* ideal, defect-free fcc Cu, uniaxial tensile strain perpendicular to (001) at 0 K, no Poisson contraction or shear, minimal cell precluding slip, positive in tension: DFT-PBEsol normal stress at 0% strain 0.0 GPa, normal stress at 3% strain 5.6 GPa, normal stress at 6% strain 10.5 GPa, normal stress at 9% strain 14.6 GPa, normal stress at 12% strain 18.0 GPa, normal stress at 15% strain 20.8 GPa